First-principles data

| crystal | space group | method | net spin moment [μ_B/atom] |
|---|---|---|---|
| trigonal V2Pt2Se5Te3 | P3m1 | rMS-RPBEl | 0.22 |